Calculations on Zr-substituted Rh(111) with 25% Zr in the first atomic layer with PBEsol (remark: the added element's arrangement is assumed) yield an ε_d − E_F of surface-layer Rh of -1.83 eV and an ε_d − E_F of surface-layer Zr of 0.99 eV.